Computed values

Crystal	Symmetry	Functional	Remark	Result
monoclinic Rb2Nd2US6	C2/m	r2SCAN+rVV10	-	separation of the two highest valence bands in the VBM spin channel 0.05 eV
orthorhombic Gd5Bi3	Pnma	r2SCAN+rVV10	-	occupation n_5d per Gd atom 2.2; Gd 5d-band center vs. E_F (occupied states) -1.83 eV; occupation n_4f per Gd atom 7.0; Gd 4f-band center vs. E_F (occupied states) -5.76 eV; occupation n_6s per Bi atom 1.6; Bi 6s-band center vs. E_F (occupied states) -11.21 eV
monoclinic PtSiBi	C2/m	r²SCAN	-	occupation n_6p per Bi atom 3.1; Bi 6p-band center vs. E_F (occupied states) -3.23 eV
monoclinic Ba2Pd6AlSn	C2/m	r²SCAN	-	principal EFG component V_zz at the Ba site 3.11 ×10²¹ V/m²; barium electric field gradient (EFG) asymmetry parameter 0.18; unsigned quadrupole coupling constant (QCC) of Ba 17.7 MHz; frequency of the uppermost Ba NQR line 8.91 MHz; principal EFG component V_zz at the Al site -4.58 ×10²¹ V/m²; aluminum electric field gradient (EFG) asymmetry parameter 0.05
cubic Sc2SnSe4	Fd-3m	r2SCAN+rVV10	-	electron density-of-states effective mass 1.1 m0; effective conduction band density of states (300 K) 3.1e+19 per cm³; gap to the next-higher conduction band 0.00 eV; hole effective mass 0.58 m0; hole DOS mass m_dh 3.5 m0; N_V (300 K) 1.7e+20 per cm³
tetragonal La2Pd4InSn3	P-4m2	r²SCAN	-	occupation n_5d per La atom 2.0; La 5d-band center vs. E_F (occupied states) -2.09 eV; occupation n_4f per La atom 0.1; La 4f-band center vs. E_F (occupied states) -1.68 eV; occupation n_4d per Pd atom 9.3; Pd 4d-band center vs. E_F (occupied states) -3.28 eV
hexagonal Sm2Zn6Ge3	P-62m	r²SCAN	-	mean net atomic charge of Sm from Bader analysis 1.49 e; mean net atomic charge of Zn from Bader analysis 0.02 e; mean net atomic charge of Ge from Bader analysis -1.05 e
tetragonal RhPt6Cu2	P4_2/mnm	r²SCAN	-	Rh 4d PDOS at E_F (states/eV/Rh atom) 2.14; Pt 5d PDOS at E_F (states/eV/Pt atom) 0.96; Cu 3d PDOS at E_F (states/eV/Cu atom) 0.40
tetragonal ordered W0.5Mo0.5B	I-4m2	r²SCAN	-	real part of the dielectric function at 633 nm -2.6; imaginary permittivity ε″ at 633 nm 31
monoclinic YbIn2O(BO3)2	C2	r²SCAN	-	D(E_F) with spin-orbit interaction 0.52 per eV per atom
orthorhombic Sr4BiSbO	Cmcm	r2SCAN+rVV10	-	bulk modulus K 44 GPa
δ-Pd2Al3	P-3m1	r²SCAN	-	width of the energy range where the principal components of Re ε differ in sign 0.00 eV; absorptive part ε_2 of the interband dielectric function averaged from 800 to 2500 nm 13
Hf2Sn	Cmmm	r²SCAN	-	Bader volume averaged over Hf sites 18.6 Å^3; Bader volume averaged over Sn sites 27.4 Å^3
orthorhombic Mg2ZrIr3	Cmmm	r²SCAN	metallic, and in good metals electrons carry most of the heat	K/G 1.98; longitudinal speed of sound 4.83 km/s; S-wave velocity V_S 2.65 km/s; average speed of sound 2.96 km/s; Debye temperature θ_D 351 K; theoretical minimum κ_L 0.90 W m-1 K-1
rhombohedral TlSeO4	R-3	r²SCAN	-	average volume per atom 16.0 Å3/atom
trigonal NaLiReF6	P-31c	r²SCAN	-	total magnetic moment per atom 0.33 μ_B/atom